DFT results

La2Ta4Si3GeC2 (space group I4mm)
functional: optB86b-vdW
remark: doubtful: it includes the strain energy of another functional's geometry
formation energy referenced to the P4/mmm phases of LaTa₂Si₂C and LaTa₂Ge₂C: -0.728 meV per atom